compound  symmetry  system  method  remark  energy relative to the Pmm2 order with 0% unlike pairs [meV/atom]
Nb2WReS8  Pmm2  Pmm2 order with 57% unlike pairs  SG4  doubtful: it includes the strain energy of another functional's geometry  -108.7